Computed values

DFT (r2SCAN) gives GaMoO2 in P-1 a density of 6.93 g cm⁻³, a cohesion energy of 5.13 eV atom⁻¹ and a Fermi-level density of states of 0.075 per eV per atom.
r²SCAN+rVV10 gives TaMoSe4 (tantalum molybdenum selenide) in Pmmn, no. 59 (spin polarisation off) a density of 7.66 g cm⁻³, a cohesion energy of 5.02 eV atom⁻¹ and a Fermi-level density of states of 0.455 per eV per atom.
r²SCAN+U predicts that CaTi2O4 (calcium titanium oxide) in Pnma, no. 62 has a density of 4.28 g cm⁻³ and a decomposition energy ΔEd (compound minus competing phases) of 15 meV per atom.
r²SCAN+rVV10 gives CuNbSiSb in Cmcm, no. 63 a density of 7.14 g cm⁻³, a decomposition energy ΔEd (compound minus competing phases) of 96 meV per atom, a cohesion energy of 4.94 eV atom⁻¹ and a Fermi-level density of states of 0.29 per eV per atom.
r²SCAN+rVV10 gives IrSF in C2/m, no. 12 a density of 9.76 g cm⁻³, a decomposition energy ΔEd (compound minus competing phases) of -41 meV per atom and a cohesion energy of 4.90 eV atom⁻¹.
DFT (r2SCAN) gives Ga2HfTaN5 (gallium hafnium tantalum nitride) in Cm, no. 8 a density of 8.45 g cm⁻³, a decomposition energy ΔEd (compound minus competing phases) of 107 meV per atom and a cohesion energy of 5.93 eV atom⁻¹.
DFT (r2SCAN) gives BaSnN2 (barium tin nitride) in P4/nmm, no. 129 a density of 6.59 g cm⁻³ and a cohesion energy of 4.08 eV atom⁻¹.
r²SCAN+U predicts that NiPd2O5 (nickel palladium oxide) in P-1, no. 2 has a density of 6.71 g cm⁻³ and a decomposition energy ΔEd (compound minus competing phases) of 24 meV per atom.